First-principles data

In experiments on NaFeO2 (orthorhombic, Pna21), the formation enthalpy is -698.3 kJ/mol (298 K).
Q: What does PBE+U give for NaFeO₂ (I4̄2d)?
A: The formation energy is -1.78 eV per atom.